Calculated properties

4H-SiC (space group P6₃mc), F at the C position, 4H polytype, hexagonal (h) C site, neutral, 1 unpaired electron, F relaxed off the site by hybrid DFT (HSE06) (remark: from a small supercell, whose images affect the defect strongly; rough, as a distortion around the defect is nearly unstable) => F–Si bond-stretching force constant (closest Si atom among the neighbours of F and of its original site) 14.1 eV/Å², spring constant for stretching between fluorine and the 2nd closest silicon atom adjacent to it or to its initial position -1.9 eV/Å², k_stretch(F–Si) for the 3rd–4th closest Si to F among those adjacent to it or to its initial site 1.5 eV/Å²